First-principles data

| compound | space group | method | linear thermal expansivity α averaged from 300 K to 1000 K using the PBEsol functional [10⁻⁶/K] | PBEsol coefficient of linear thermal expansion (CLTE) at 300 K, averaged over the three axes [10⁻⁶/K] | GGA-PBEsol mean Grüneisen coefficient at 300 K | PBEsol thermal pressure coefficient at 300 K [MPa/K] |
|---|---|---|---|---|---|---|
| trigonal CeAlSi2 | P-3m1 | PBEsol, quasi-harmonic to first order | 12.1 | 10.6 | 1.41 | 2.73 |